Cs2Ac(N3)Te2 [P-3m1, trigonal] was studied in r²SCAN+rVV10, where its atomic volume equals 36.5 Å3/atom. Y4Th2HfO12 [P-1, triclinic] was studied in DFT (r2SCAN), where its ρ_calc equals 7.25 g/cm³ and its cohesive energy equals 7.57 eV/atom. Cs2NiSb2 [Cmcm] was studied in DD-r²SCANH with spin-orbit coupling, where its calculated bandgap equals 1.39 eV. Within HSEsol, MgPo [P63mc] is found to have an atomic volume of 36.1 Å3/atom. Within r²SCAN+rVV10, ordered PbSe0.25S0.75 [R-3m, rhombohedral] is found to have a ρ_calc of 7.75 g/cm³, an energy relative to the most stable decomposition products of 4 meV atom⁻¹ and a cohesive energy of 3.71 eV/atom. Within r²SCAN+rVV10, CrO3 [Cm, monoclinic] is found to have a maximum atomic magnetic moment μ_max of 2.12 μ_B, a magnetization of 0.00 T and an energy advantage of parallel spin alignment over the best alternative arrangement of -26 meV per magnetic atom. Within hybrid DFT (HSE06), TiO2 [C2, monoclinic] is found to have a calculated minimum direct band gap of 4.35 eV, a ρ_calc of 2.30 g/cm³ and an energy relative to the most stable decomposition products of 141 meV atom⁻¹. When TiO2 (anatase, I41/amd) is measured, the smallest direct gap is 3.5 eV. When TiO2 (phase not stated) is measured, the density is 4.2 g/cm³ (300 K). W3Cr [Pm-3n, cubic] was studied in DFT (PBE), where its atomic volume equals 15.2 Å3/atom. Within DFT (r2SCAN), RbMoO(PO4)Cl [P4/nmm] is found to have an atomic volume of 17.6 Å3/atom. AgMoO2F4 [P2/m] was studied in r²SCAN+U, where its heat of formation equals -1.85 eV/atom. Within r²SCAN+rVV10, Tl2MnCrCl6 [I4/mmm] is found to have a ρ_calc of 4.95 g/cm³ and a cohesive energy of 3.41 eV/atom. S5O8Cl6 [C2, monoclinic] was studied in r²SCAN+D4, where its ρ_calc equals 2.14 g/cm³.